Mo2Se (P-3m1)
functional: GFN1-xTB (tight binding)
remark: doubtful: it relaxed to a cell whose proportions differ from the given one's by over 8%
average volume per atom: 26 Å^3/atom

FeCo3Ge (Cmcm)
functional: HSE
calculated Eg: 0.0 eV

La2Cu2AlGa5 (Amm2), +1.2% uniaxial strain along [001]
functional: r²SCAN
average volume per atom: 19 Å^3/atom

Sb2Ga2Se3Te3 (P2/m)
functional: MS-B86bl
density of states within about 0.2 eV of the Fermi energy: 0.347 states/eV per atom

TiRh3 (Pm-3m), +5.4% shear strain between [110] and [001]
functional: LAK
density of states within about 0.2 eV of the Fermi energy: 0.893 states/eV per atom
mean magnitude of the group velocity on the Fermi surface: 4.091 10⁵ m/s
E_strain: 20.83 meV/atom
σ_shear: 8.476 GPa

MnPd3Ni12 (P4/mmm)
functional: HSE
calculated Eg: 0.0 eV

Sb2SeO6 (Ccce)
functional: GGA-PBEsol
ρ: 5.943 g cm⁻³
mean nearest-neighbour (NN) spacing: 1.924 Å
cell parameter a: 5.565 Å
unit-cell parameter b: 15.04 Å
c-axis lattice parameter: 5.589 Å
mean bond length between the Sb site and its 8 nearest neighbours: 2.433 Å

MoP2 (molybdenum diphosphide) (Cmc21), -0.8% (001) biaxial strain
functional: SevenNet-0 (machine-learned potential)
E_strain: 0.767 meV/atom
⟨σ∥⟩ (tension positive): -1.049 GPa

Cr3Ni (Pm-3n)
functional: GGA-PBEsol
softest optical mode frequency at q = 0 (negative if unstable): 165.7 cm-1
reflectance at 589 nm: 71.36 %
index of refraction at 589 nm: 3.380
optical extinction coefficient at a wavelength of 589 nm: 5.294
index of refraction at 193 nm: 0.901
optical extinction coefficient at a wavelength of 193 nm: 2.338

Hf3Mn2Ag (P4/mmm), at 5 GPa
functional: HSE
density of states within about 0.2 eV of the Fermi energy: 0.374 states/eV per atom

Ga3PAsSb (P3m1)
functional: OFR2
calculated Eg: 0.0 eV

Sc2CoNiZn2 (Pmna)
functional: TPSS
density of states within about 0.4 eV of the Fermi energy: 0.796 states/eV per atom

VSnSe3Te (Pm), lattice fixed to that of VPtSe3Te
functional: PBEsol+DMFT
maximum long-time d-shell magnetic moment in the paramagnetic phase: 1.498 μ_B
maximum short-time (τ = 0) d-shell moment: 2.240 μ_B
quasiparticle mass enhancement 1/Z: 2.326

Ca4AuO5 (I4/m)
functional: SCAN+rVV10
calculated Eg: 0.0 eV

Pb5S2Se2Te (C2/m), -1.5% strain applied along the [010] axis
functional: GGA-PBEsol
average volume per atom: 28 Å^3/atom

PtPd2NiGe4 (Pm), +4.5% uniaxial strain along [001], other dimensions held
functional: HSE
density of states within about 0.2 eV of the Fermi energy: 0.254 states/eV per atom